{"formula": "a single Ag adatom at a close-packed step of V(110)", "xc": "DFT-PBEsol", "distance to the nearest V atom (at the step's foot) [Å]": 2.63, "Bader charge (at the step's foot) [e]": -0.57, "magnitude of its Hirshfeld spin moment (at the step's foot) [μB]": 0.01}